First-principles data

compound, symmetry, method, energy of mixing from CsK3Se6 and CsK3S6 in the Cm structure [meV/atom]
triclinic CsK₃Se₅S, P1, DFT-PBEsol, 0.029